{"formula": "zinc-blende AsGa", "sg": "F-43m", "case": "Ga–Si defect pair (Ga_As–Si_As), charge +1, spin 1, about Cs symmetry, nucleus: As with 4 Ga at 2.42 to 2.47 Å, 4.03 Å from the atom with the most spin, mean of 2 alike", "xc": "PBEsol on HSE06 geometries", "remark": "the ground state is unsure; a mean over unlike nuclei or directions; not a gapped ground state in this method; the isotropic part lacks core polarization; in a test radical the isotropic part was over 25% off the all-electron value", "isotropic part of the ⁷⁵As hyperfine interaction [MHz]": 9.03, "⁷⁵As anisotropic hyperfine constant b (A∥ = a + 2b) [MHz]": 9.67}